Compound	Functional	Remark	Static permittivity of the film along the normal
IrO2(100) covered by cubic BN(110)	r²SCAN+rVV10	this method missed its lab check	7.14
α-W(111) covered by rhombohedral Ga2O3(0001)	r²SCAN+rVV10	this method missed its lab check	17.9
ZrN(100) covered by YOF(0001)	r²SCAN+rVV10	this method missed its lab check	11.3
Fm-3m BaF2(111) on monolayer GaSe	r²SCAN+rVV10	this method missed its lab check	7.39
NiSi2(110) covered by LiTaO3(11-20)	r²SCAN+rVV10	carriers leaked into the film; it rests on a soft mode; this method missed its lab check	52.3
RuAl(100) covered by LaOBr(001)	r²SCAN+rVV10	this method missed its lab check	11.1
α-W(100) covered by AlF3(01-12)	r²SCAN+rVV10	this method missed its lab check	4.87
NiAl(110) covered by LaOBr(001)	r²SCAN+rVV10	this method missed its lab check	11.1